crystal & symmetry & case & functional & remark & result \\
\hline
Ba2Cu2STeSe & Cm, #8 & +2% equibiaxial strain in (001) & hybrid DFT (HSE06) & - & cell volume per atom 27 A^3/atom \\
YInGaAlAs$_4$ & No. 6 & - & DD-r2SCANH & - & calculated band gap 1.3 eV \\
ScZrN & No. 187 & - & HSEsol & - & calculated band gap 0.0 eV \\
Ga3AlAs2Sb2 & R3m & +1% uniaxial strain along [1-100] & DFT (PBEsol) & without LO-TO splitting & maximum zone-center phonon frequency (no LO-TO splitting) 354 cm⁻¹ \\